Calculated properties

formula  case  method  remark  ¹⁷O quadrupolar coupling constant C_Q [MHz]  quadrupole asymmetry parameter η
low-density a-InGaZnO₄ model with ρ = 5.53 g·cm⁻³  O atom (neighbours Ga at 1.85 Å (which has 4 O), Ga at 1.86 Å (4 O), In at 2.21 Å (5 O); 2.96 Å from the defect) at an O vacancy holding one H (charge +1; as H on metal; the missing O was bonded to 2 In and 1 Ga; nearest metals Ga at 2.0 Å, In at 2.1 Å, In at 2.7 Å, Ga at 3.0 Å and Zn at 3.3 Å)  r2SCAN meta-GGA  such values missed their lab check; a learned potential made the glass  4.69  0.67